amorphous InGaZnO4, O atom (neighbours Ga at 1.87 Å (which has 4 O), Ga at 1.92 Å (3 O), In at 2.32 Å (6 O); 2.63 Å from the defect) at interstitial H (charge -1; as H on metal; nearest metals Ga at 1.6 Å, Zn at 2.0 Å, Ga at 2.8 Å, In at 3.0 Å and Ga at 3.3 Å) | LAK ΔSCF on r2SCAN geometries (remark: not checked against measurements; a learned potential made the glass; usually not the lowest form at this charge; includes a lasting rearrangement of the glass; without the cell's charged background, about 0.2 eV higher per unit of positive charge) | oxygen 1s core-level binding energy minus its mean value in the film without defects 0.72 eV
gas-phase ligand-exchange reaction AlF3 + SiH3N(CH3)2 → Al(N(CH3)2)F2 + SiH3F | collision-limit rate theory on r2SCAN-D4//ωB97X-D3(BJ) (remark: not checked against measurements; no saddle was found, and the real rate may be far lower; the pair may be trapped as a complex) | log10 of an upper limit on the rate constant (cm³ molecule⁻¹ s⁻¹) at 100 °C in the high-pressure limit -9.9 | log10 of an upper limit on the rate constant (cm³ molecule⁻¹ s⁻¹) at 200 °C in the high-pressure limit -9.9 | log10 of an upper limit on the rate constant (cm³ molecule⁻¹ s⁻¹) at 300 °C in the high-pressure limit -9.9 | log10 of an upper limit on the rate constant (cm³ molecule⁻¹ s⁻¹) at 400 °C in the high-pressure limit -9.9
β-Si3N4, Mg-vacancy pair (MgSi–VN), N site, CN = 3 (Si), d_avg = 1.73 Å, M = 0 μB (q = -1), 1 μB (q = -2) | r2SCAN (remark: this method missed its lab check) | E(2-/1-) - E_VBM 3.68 eV | E_CBM - E(2-/1-) 1.31 eV
wurtzite GaN (space group P63mc), Co on Ga's site, charge -1, spin 3/2, about C3v symmetry, nucleus: Ga with 4 N at 1.91 to 1.96 Å, 3.18 Å from the atom with the most spin, mean of 6 alike | PBEsol on HSE06 geometries (remark: the isotropic part lacks core polarization) | isotropic hyperfine parameter a(⁶⁹Ga) 3.90 MHz | dipolar hyperfine coupling T(⁶⁹Ga) (A∥ = A_iso + 2T) -0.66 MHz
H2S on a-SiO2 with 2.1 Me3SiO and 2.1 OH per nm², molecular adsorbate, areal density 0.69 nm⁻² | HSE06-D3//r2SCAN+rVV10 (remark: not checked against measurements; one small patch, and a learned potential made the glass; the surface is metastable, as it has a lower form) | E_slab+ads − E_slab − E_ads,free -0.39 eV
isolated neutral Sr–Zr atom pair, spin treatment: unrestricted, state: lowest found | scalar-relativistic PBE0 (remark: unlike r2SCAN's) | twice the total spin projection (2S_z) at 1.2 Å 4 | twice the total spin projection (2S_z) at 2 Å 0.00
bixbyite In2O3, Ge-F pair (Ge_{In}–F_{i}), charge +1, spin 1/2, on the In site with 6 O at a mean 2.18 Å, about C1 symmetry, nucleus: Ge with 6 O at 1.86 to 2.00 Å, part of the defect, 1.89 Å from the atom with the most spin | HSE06 (remark: a lower, rearranged state exists; the isotropic part lacks core polarization) | ⁷³Ge principal hyperfine coupling constant of smallest magnitude 14.4 MHz | principal HFCC A(⁷³Ge), intermediate in magnitude 14.9 MHz | largest-magnitude principal value of the ⁷³Ge hyperfine tensor 15.9 MHz
alpha-quartz GeO2, N replacing O (NO), lowest formation energy configuration for each q | HSE06 (remark: not checked against measurements) | defect relaxation volume in charge state -1 at EF = E_VBM 2.1 Å³ | defect relaxation volume in charge state -1 at EF = E_CBM -6.9 Å³ | strain derivative of the defect formation energy, dE_f/dε, for biaxial tension in the (001) plane, q = -1, EF at the VBM -16 meV/% | strain sensitivity of the defect formation energy under [100] uniaxial tensile stress, signed minimum over orientations (q = -1, Fermi level at VBM) -10 meV/% | max ∂E_form/∂ε for [100] uniaxial stress, tension positive, maximum taken over orientations, charge state q = -1, εF = VBM 2 meV/%